DFT results

When a vacancy of N next to interstitial H in h-BN (P63/mmc) (at the measured lattice, charge -1, spin 1/2, about Cs symmetry, nucleus: B with 2 N at 1.48 to 1.58 Å and 1 B at 1.86 Å, with the most spin, mean of 2 alike) is calculated with HSE06 (remark: in a test radical the isotropic part was over 25% off the all-electron value), the A(¹¹B) principal value (smallest in magnitude) is -3.78 MHz, the boron-11 HFC principal value (second largest in magnitude) is -6.27 MHz, the boron-11 HFC principal value (largest in magnitude) is 55.2 MHz and the core contribution to A_iso(¹¹B) is -27.5 MHz.
When a B-on-C substitution paired with a C vacancy in 4H-silicon carbide (P6₃mc) (4H polytype, charge 0, spin 1/2, on the quasi-cubic site of C and the quasi-cubic site of C, about C1 symmetry, nucleus: B with 4 Si at 1.92 to 1.96 Å, part of the defect, 3.53 Å from the atom with the most spin) is calculated with HSE06 (remark: in a test radical the isotropic part was over 25% off the all-electron value), the A(¹¹B) principal value (smallest in magnitude) is -0.45 MHz, the boron-11 HFC principal value (second largest in magnitude) is -2.73 MHz, the boron-11 HFC principal value (largest in magnitude) is -2.87 MHz and the core contribution to A_iso(¹¹B) is -0.45 MHz.
When B on Si's site next to C on N's site in beta-Si3N4 (P63/m) (charge -1, spin 1/2, on the N site with 3 Si at a mean 1.73 Å, about Cs symmetry, nucleus: B with 3 N at 1.62 Å and 1 C at 1.64 Å, part of the defect, 1.64 Å from the atom with the most spin) is calculated with HSE06 (remark: in a test radical the isotropic part was over 25% off the all-electron value), the A(¹¹B) principal value (smallest in magnitude) is -21.8 MHz, the boron-11 HFC principal value (second largest in magnitude) is -25.3 MHz, the boron-11 HFC principal value (largest in magnitude) is -27.0 MHz and the core contribution to A_iso(¹¹B) is 1.99 MHz.